We ran r2SCAN+rVV10 on C11H12F2O4 in C2, #5 and found that its bulk elastic modulus is 14 GPa. We ran DFT (r2SCAN) on Sc4AsPTe2 in P2/m, #10 and found that its bulk elastic modulus is 81 GPa. We ran r2SCAN+rVV10 on SrSnP in P4/nmm and found that its bulk elastic modulus is 47 GPa. When Er2Au2Sn in P42/mnm, #136 is calculated with DFT (r2SCAN), the bulk elastic modulus is 93 GPa.